DFT results

According to r2SCAN, CdCl₆RbY (space group P312, trigonal) (remark: doubtful) has a hole mass (harmonic mean over directions) of 5.978 m_e. According to optPBE-vdW, Ga2GeTe (space group I-42d) (+2% biaxial strain in the (001) plane) has a volume of 29 Å³ per atom. At the HSE06 level, AgK₂LiO₂ (space group I4/mmm, tetragonal) shows an electron effective mass of 1.13 electron masses. At the optB88-vdW level, Sr2PtH4 (space group I4/mmm) (+1% biaxial strain in the (001) plane) shows an energy relative to the unstrained cell of 0.868 meV/atom and a mean in-plane stress, positive in tension of 0.942 GPa. According to rigid-ion Morse (force field), Mg2ZrO4 (space group Imma) has a bulk modulus of 145 GPa. At the r2SCAN level, Mn (space group R3̄m, rhombohedral) (-2% biaxial strain in the (0001) plane) shows a lowest optical phonon at the zone centre (negative if imaginary) of 132.2 cm⁻¹. At the PBEsol+DMFT level, MoSe₂Te₂W (space group P3m1, trigonal) shows a largest lasting moment of a d shell in the paramagnet of 0.000 μB and a largest instantaneous moment of a d shell of 1.776 μB. At the MACE-MPA-0 (machine-learned potential) level, BaNiP₂Rh (space group I4̄m2, tetragonal) shows a volume of 20 Å³ per atom. According to HSE12s, BaSrFe2O6 (space group Fm-3m) has a computed band gap of 0.0 eV. According to mBEEF, BaH₂In₂ (space group P3̄m1, trigonal) has a volume of 22 Å³ per atom. According to r2SCAN, La3Bi6SbAs2 (space group C2/m) (-0.5% biaxial strain in the (010) plane) (remark: without LO-TO splitting) has a highest zone-center phonon of 130 cm⁻¹. According to HSE06, BaO₃Ta (space group P4/mmm, tetragonal) has a density of states within about 0.4 eV of the Fermi level of 0.204 states/eV per atom. According to LDA, Mg₂Se₃Sn₂Te (space group Cm, monoclinic) has a volume of 25 Å³ per atom. According to SevenNet-0 (machine-learned potential), In₂La₄O (space group I4/mmm, tetragonal) has a volume of 30 Å³ per atom. According to AM05, Ti3Cu (space group Pm-3n) has a density of states within about 0.2 eV of the Fermi level of 1.279 states/eV per atom. At the LDA level, GaInS₂ (space group Pmn2₁, orthorhombic) shows a transverse speed of sound in a polycrystal of 2.366 km/s and an elastic Debye temperature of 286.1 K. According to r2SCAN, BaHfAs2O8 (space group C2/m) has a volume of 16 Å³ per atom. According to PET-OMat-S (machine-learned potential), AsCuO₄Pb (space group P1̄, triclinic) (+1.5% biaxial strain in the (001) plane, other dimensions held) has an energy relative to the unstrained cell of 1.883 meV/atom and a mean in-plane stress, positive in tension of 1.156 GPa. According to HSE06, RuAuZn2 (space group Fm-3m) has a lowest optical phonon at the zone centre (negative if imaginary) of 146.1 cm⁻¹. According to r2SCAN, half-Heusler AsLiZn (at 3 GPa) has a volume of 16 Å³ per atom. At the HSE06 level, GeMgZn (space group F4̄3m, cubic) shows a volume of 19 Å³ per atom. At the PET-OMat-S (machine-learned potential) level, AsClSr₂ (space group R3̄m, rhombohedral) shows a lowest optical phonon at the zone centre (negative if imaginary) of 68.24 cm⁻¹. According to MACE-MPA-0 (machine-learned potential), Nb₃V (space group P4/mmm, tetragonal) has a volume of 17 Å³ per atom. At the PBEsol level, AlC₂InTi₄ (space group P6̄m2, hexagonal) shows a bulk modulus of 143 GPa.